Calculations on the (010) surface of MAB phase Mn2AlB2 (space group Cmmm) with RPBE yield an adsorption energy of atomic carbon at the GGA-RPBE level of 1.42 eV.

With RPBE, we obtain for the (111) surface of FePd7 (space group Fm-3m) an adsorption energy of atomic carbon at the GGA-RPBE level of 2.53 eV.

Calculations on monoclinic Cu$_2$CdGeTe$_3$Se (010) (space group Cm) with RPBE (remark: relaxed again to a volume 9% larger than its try's) yield an adsorption energy of atomic carbon at the GGA-RPBE level of 4.12 eV.

With RPBE, we obtain for the (112) surface of CaZn2AlSi (space group Imm2) an adsorption energy of atomic carbon at the GGA-RPBE level of 3.09 eV.

With RPBE, we obtain for monoclinic Hf$_4$Ir$_2$In$_5$ (space group P2/m) an adsorption energy of atomic carbon at the GGA-RPBE level of 1.552 eV, a CH$_3$ adsorption energy (RPBE) of 0.08 eV and a RPBE-calculated ΔE$_{ads}$(C) − ΔE$_{ads}$(CH$_3$) of 1.48 eV.

With RPBE, we obtain for the (111) surface of KPt3Si (space group P4mm) an adsorption energy of atomic carbon at the GGA-RPBE level of 1.88 eV, an adsorption energy of atomic oxygen at the GGA-RPBE level of -0.14 eV and a RPBE adsorption energy of C relative to that of O of 2.027 eV.

With RPBE, we obtain for orthorhombic EuCuGa$_2$ (010) (space group Cmcm) (remark: relaxed again to a volume 9% larger than its try's) an adsorption energy of atomic carbon at the GGA-RPBE level of 3.45 eV.

Calculations on the (112) surface of Mn2AlSi (space group I4/mmm) with RPBE yield an adsorption energy of atomic carbon at the GGA-RPBE level of 2.41 eV.